DFT results

bare TiN(100), reaction Zr(NMe2)4 → C8H23N4Zr* + H* (by C-H scission, on the surface's metal atoms; Zr(NMe2)4 = tetrakis(dimethylamido)zirconium) at a full inhibitor layer of acetic acid (bound by AcOH → C2H3O2* + ½ H2; 5.6 per nm²), 1.78 nm² cell / optB88-vdW//r2SCAN+rVV10 (remark: not checked against measurements; from a constrained structure, not a true saddle; its electronic state is in doubt) / surface reaction barrier starting from the adsorbed state: 3.02 eV
rearranged form of α-cristobalite SiO2(101) with NH2, recoil ejection of H from the surface, 5.469 eV H recoil perpendicular to and away from the surface, outermost site, 1 H–N surface bond, cell area 1.63 nm², 0 K, one run / r2SCAN molecular dynamics / maximum restoring force on the H atom: 5.66 eV/Å / height gained by the hydrogen atom at the force maximum: 0.44 angstrom / outgoing angle θ_out measured from the normal as the H gets clear of the surface: 33 ° / in-plane kinetic energy of H on leaving the surface: 0.07 eV / kinetic energy Ek of the slab as the hydrogen atom comes free of the surface: 0.17 eV / maximum atomic displacement in the slab as the H atom clears the surface: 0.67 angstrom
amorphous Al2O3 on amorphous InGa3Zn2O8, O atom (bonded to 1 Ga at 1.88 Å, 1 Zn at 1.99 Å and 1 In at 2.17 Å; 4.3 Å into the amorphous InGa3Zn2O8 from the interface) in a stack / DFT-HSE06 (remark: one small model of the interface) / ground-state O partial charge from intrinsic atomic orbitals: -0.96 e
hexagonal WC [P6̄m2, No. 187], sodium diffusing interstitially / DFT-r2SCAN (remark: not checked against measurements) / migration barrier Em (∥ [001]): 1.75 eV / barrier to long-range 3D migration: 2.07 eV / highest saddle-point energy along the Na diffusion path relative to bulk Na: 13.27 eV
interstitial O near the SiO₂/Si(110) interface, 0.7 Å into the Si from interface 1, bonded to 2 Si at charge 0, Fermi level at the VBM of Si, against O2 molecules / DFT-r2SCAN (remark: one site in one model; not checked against measurements) / defect formation energy in charge state 0: -3.10 eV
MoO₂F₂* → MoO₂F* + F* on Mo(110) precovered with 23.2 B/nm², slab area 1.12 × 10⁻¹⁴ cm² per cell / RPBE//rev-vdW-DF2 (remark: the reactant is unbound in this method, so this means little) / activation barrier relative to the adsorbed reactant: 0.44 eV
[Zr(NH₂O)(OH)(H₂O)₅]²⁺(aq), distorted dodecahedral, singlet, ligand bound by 1 O on N and 1 amine N; ligand, in any protonation state: hydroxylamine / ωB97M-V/SMD//B3LYP-D4 with no outer waters / Wiberg bond order from Zr to the ligand's O on N: 0.71 / WBI of the Zr–N bond to the ligand's amino group: 0.46 / Zr–hydroxido Wiberg BO: 0.87 / lowest Zr–OH2 Wiberg bond index: 0.30 / largest Zr–O(water) Wiberg bond index: 0.34
gas-phase reaction Si(OCH3)3(CH2CH2CH3) + Si(O)(OSiH3)3 → Si(OCH3)3(CH2CH2CH2) + Si(OH)(OSiH3)3, second reactant: a molecular model of a non-bridging oxygen, which is an Si-O radical; surface modeled: silica / ωB97X-D3(BJ) / O-H bond length in the second product (bond formed by the reaction): 0.96 angstrom / O–H Mayer bond order in the second product (new bond): 0.93 / O Hirshfeld charge (reaction site, product 2): -0.31 e
Ir [Fm-3m], free-standing 0.65 nm diameter [100] nanowire, 9 atoms per repeat / PBEsol on rescaled r2SCAN geometries (remark: functionals differ widely on its moments; its moments gain little, and may vanish with more k-points) / largest atomic moment, m_max: 0.00 Bohr magnetons
amorphous In-Zn-O with In:Zn = 1:1, O atom (bonded to 3 In and 1 Zn; 3.48 Å from the defect) at interstitial H (charge +1; as a hydroxyl; nearest metals Zn at 2.4 Å, Zn at 2.6 Å, In at 2.6 Å, In at 2.8 Å and In at 3.0 Å) / LAK on r2SCAN geometries (remark: such values missed their lab check; a learned potential made the glass) / ¹⁷O quadrupole coupling constant (C_Q): 2.21 MHz
gaseous Ag(PH3), name: (phosphine)silver / CCSD(T)//ωB97X-D3(BJ) (remark: not checked against measurements) / vertical ionization energy: 5.93 eV / adiabatic IE: 5.85 eV / vertical electron affinity: 0.65 eV / adiabatic electron affinity (AEA) with the anion as a loose complex of fragments: 1.26 eV / anion vertical detachment energy (anion consists of loosely bound fragments): 1.41 eV
amorphous phase of In-Ga-Zn-O with 2:1:2 cation stoichiometry, In atom (bonded to 5 O; 2.78 Å from the defect) at interstitial H (charge +1; as a hydroxyl; nearest metals In at 2.5 Å, Zn at 2.7 Å, In at 2.8 Å, Ga at 2.9 Å and In at 3.1 Å) / LAK on r2SCAN geometries (remark: such values missed their lab check, which had only other elements; a learned potential made the glass) / ¹¹⁵In quadrupolar coupling constant C_Q: 220 MHz
fragmentation of the adsorbed Ru(TMM)(CO)₂ complex into surface-bound Ru(CO)₂ and TMM species on the ruthenium (101̄5) surface, tmm: trimethylenemethane / r2SCAN+rVV10//rev-vdW-DF2 (remark: this method puts whole depositions too far uphill) / surface reaction energy ΔE, each adsorbate in its own cell: -0.05 eV
glassy In₂O₃, O atom (bonded to 4 In; 2.81 Å from the defect) at an O vacancy holding one H (charge +1; as H on metal; the missing O was bonded to 4 In; nearest metals In at 2.2 Å, In at 2.2 Å, In at 2.4 Å, In at 2.6 Å and In at 3.6 Å) / HSE06 on r2SCAN geometries (remark: such values missed their lab check; a learned potential made the glass; includes a lasting rearrangement of the glass) / ¹⁷O quadrupole coupling constant (C_Q): -1.85 MHz
3R-MoS₂, carbon incorporated on the molybdenum sublattice / r2SCAN+rVV10 / unpaired electron count at charge 0: 0.0 / unpaired electron count at charge -1: 1 / unpaired electron count at charge -2: 0.0 / m_loc(C), q = -1, PAW-sphere projection: 0.00 Bohr magnetons
absorbed moisture (a single H2O, molecular or as two -OH groups) in low-density amorphous InGaZnO₄ at 5.24 g/cc, at a site beside a void where it rests at charge 0 as two hydroxyls, with O bonded to Zn at 2.11 Å, In at 2.19 Å, Zn at 2.23 Å, and O bonded to Zn at 1.95 Å, Zn at 1.95 Å, Fermi level at the conduction band minimum, against water vapour / DFT-HSE06 (remark: a learned potential made the glass; not checked against measurements, and a related check on crystals missed; without dispersion; one site in one model) / formation energy in charge state 0: -0.99 eV
hexagonal TiS [P6̄m2, No. 187], relaxed using the r2SCAN functional / LAK + Boltzmann transport with a constant mean free path (remark: the same calculation in r2SCAN missed its lab check) / 295 K Hall concentration (unsigned, from the mean Hall coefficient): 0.189 ×10²² cm⁻³ / Hall mobility μH at 295 K per nanometer of mean free path: 3.57 cm² V⁻¹ s⁻¹
the aqueous oxidation of the Si-H bond of SiH(SiH3)2-H (a cluster model of silicon) by HO2⁻, 3 further explicit waters, etchant at 1 mol/L, multistep oxidation / ωB97M-V/SMD//B3LYP-D4 (remark: this method missed its lab check; probably too high, as this functional overestimates saddles with a long O-O bond) / G_rel of TS2 (H–O formation + Si–H scission + O–O scission + H transfer, 25 °C, zero at isolated reactants): 85.5 kJ/mol
gas-phase reaction Ta(NEt2)5 + HF → TaF(NEt2)4 + HNEt2 / PBE0-D3(BJ) (remark: not checked against measurements) / enthalpy of reaction at 298 K: -119.2 kJ/mol / ΔS of reaction at T = 298 K and p = 1 bar: 69 J/(mol K)
the gas-phase dissociative ionization e⁻ + HfF4 → HfF3⁺ + F + 2 e⁻ / B2GP-PLYP-D3(BJ)//ωB97X-D3(BJ) (remark: not checked against measurements) / thermodynamic threshold (T = 0 K): 14.97 eV
Si(100)-(2×1) with two H atoms per dimer, one at each end, O atom (in ClMoO2; bonded to Mo; one of 2 alike) of the adsorbed product of the step Si-H* + MoO2Cl2 → Si-MoO2Cl* + HCl, surface coverage 0.85 nm⁻² / PBEsol ΔSCF on r2SCAN+rVV10 geometries (remark: not checked against measurements; the product may have lower forms; less sure, as electrons probably drifted into a level that the hole pulls down) / EB(O 1s) − EB(O 1s, O bonded to Mo in MoO₂Cl₂ gas): -3.21 eV
SiCl₄ on hydroxylated monoclinic HfO₂(1̄11) with 2.3 terminal and 2.3 bridging OH per nm², molecular adsorption, coverage 0.76 nm⁻² / rev-vdW-DF2//r2SCAN+rVV10 (remark: not checked against measurements; at best metastable, as a reacted form is lower in r2SCAN+rVV10) / energy of adsorption, negative when adsorption is favorable: -1.05 eV
amorphous phase of In-Ga-Zn-O with 1:3:6 cation stoichiometry, O atom (bonded to 1 Ga and 2 Zn; 3.25 Å from the defect) at an O vacancy holding one H (charge -1; as H on metal; the missing O was bonded to 1 In and 2 Zn; nearest metals Zn at 1.8 Å, In at 2.1 Å, Zn at 2.8 Å, Zn at 2.8 Å and Zn at 3.0 Å) / DFT-r2SCAN (remark: such values missed their lab check; a learned potential made the glass; it may ionize in a larger cell; metals trap two of the electrons, and in HSE06 such forms are almost never as stable as charge +1) / ¹⁷O quadrupole coupling constant (C_Q): 5.19 MHz / ηQ: 0.31
the aqueous cleavage of the Si-O bond of Si(OSiH3)3-OH (a cluster model of SiO2) by NH2O⁻, 3 further explicit waters, etchant at 1 mol/L, associative path / PBE0-D3(BJ)/SMD//B3LYP-D4 (remark: this method missed its lab check) / ΔG of the reactant complex vs. separated reactants (25 °C): -25.0 kJ/mol / relative Gibbs energy of TS1 (Si-O formation, 25 °C, separated reactants taken as zero): 34.1 kJ/mol / G(first intermediate, adduct) − G(separated reactants) at 25 °C: 2.1 kJ/mol / Gibbs energy at 25 °C of the second transition state, where the silicon–oxygen bond forms, referenced to infinitely separated reactants: 50.3 kJ/mol / ΔG(separated reactants → adduct Int2) at 25 °C: 30.5 kJ/mol / Gibbs free energy of TS3 (Si-O bond cleavage and H transfer) relative to the separated reactants at 25 °C: 39.2 kJ/mol
amorphous Al2O3 with 7.2 OH per nm², surface O atom (bonded to H and Al, and to Mo of the adsorbate; 0.5 Å below the adsorbate-free surface's top heavy atom) beside intact adsorbed MoOCl4, coverage 0.90 per nm² / HSE06 ΔSCF on r2SCAN+rVV10 geometries (remark: its lab check passed, but had no case like this; one small patch, and a learned potential made the glass; the surface is metastable, as it has a lower form) / binding energy Eb of the oxygen 1s level with respect to the vacuum level of the surface without adsorbates (calibrated to one measured line): 536.99 eV / O 1s BE shift from the substrate signal: 1.00 eV
SrTiO₃ in its perovskite form, (001) film coherently strained by -2% in plane, I4cm, pseudocubic frame with a ≤ b, monodomain at 0 K and fixed strain / DFT (LDA) (remark: the same calculation in r2SCAN+rVV10 missed its lab check; the cell is polar, so this may be a frozen ferroelectric's response; omits the quantum motion that keeps real SrTiO3 non-polar) / average static dielectric constant: 95.6 / static relative permittivity along the film normal: 92.7 / static dielectric constant ε0 in the a direction: 97.1 / b-axis static dielectric constant: 97.1 / zero-frequency relative permittivity for E ∥ c: 92.7
single Ag atom adsorbed on a suspended 2H-MoSe₂ monolayer / rev-vdW-DF2 (remark: not checked against measurements) / E^f[D^0] with fcc Ag as the Ag reservoir: 2.06 eV
rock salt Zn0.67Mg0.33O with Na on 4.17% of the cation sites and compensating vacancies on 2.08% of the O sites, stress-free, one quasi-random Zn30Mg16Na2O47 cell / HSE06 on r2SCAN+rVV10 geometries (remark: this method missed its lab check) / calculated band gap (counting any defect levels): 2.86 eV
Ge(100)-(2×1) with one H on each dimer atom and adsorbed C₂H₆, molecular adsorption, coverage 0.78 nm⁻² / r2SCAN+rVV10 / shortest intermolecular-type (nonbonded) H···H distance, adsorbed species to surface: 2.44 angstrom / largest change in d(C–H) from the free to the adsorbed molecule: 0.003 angstrom / largest Δr(C–C) upon adsorption: -0.001 angstrom
*CH₃CH₂CH → *CH₃CH₂C + *H over Rh(211) / optB88-vdW//rev-vdW-DF2 (remark: not checked against measurements) / surface reaction energy ΔE, each adsorbate in its own cell: -0.50 eV
amorphous In-Ga-Zn oxide (In:Ga:Zn = 2:2:1), O atom (bonded to 3 Ga at 1.87 to 1.91 Å), defect-free, quenched sample 8 / DFT-r2SCAN (remark: such values missed their lab check; a learned potential made the glass) / ¹⁷O quadrupole coupling constant (C_Q): 5.27 MHz / ηQ: 0.17
gas-phase reaction HfCl3(NHiPr) → HfCl3 + NHiPr / ωB97M-V//PBE0-D3(BJ) (remark: not checked against measurements) / bond dissociation enthalpy (BDE) at 298 K: 428.8 kJ/mol / ΔG (298 K, 1 bar): 373 kJ/mol / ΔG (500 K, 1 bar): 333 kJ/mol / ΔG (700 K, 1 bar): 294 kJ/mol